First-principles data

| Compound | Space group | Case | Method | Result |
|---|---|---|---|---|
| C | Fd-3m, no. 227 | S_C–v_C, charge -1, spin 1/2, about D3d symmetry, nucleus: C with 3 C at 1.52 to 1.55 Å and 1 S at 1.97 Å, 1.97 Å from the atom with the most spin, mean of 6 alike | HSE06 | isotropic ¹³C hyperfine coupling constant 50.0 MHz; dipolar ¹³C hyperfine coupling constant T (A∥ = a_iso + 2T) 9.01 MHz; atomic spin population (Voronoi partitioning) 0.091 electrons; Ns↑ − Ns↓ in the atom's PAW sphere 0.008 electrons; Np↑ − Np↓ in the atom's PAW sphere 0.048 electrons |
| 4H-SiC | - | Cd_Si center, 4H polytype, charge -1, spin 1/2, on the hexagonal site of Si, about C1 symmetry, nucleus: C with 4 Si at 1.87 to 1.89 Å, 6.41 Å from the atom with the most spin | PBEsol on HSE06 geometries | isotropic ¹³C hyperfine coupling constant 6.23 MHz; dipolar ¹³C hyperfine coupling constant T (A∥ = a_iso + 2T) 6.66 MHz; atomic spin population (Voronoi partitioning) 0.058 electrons |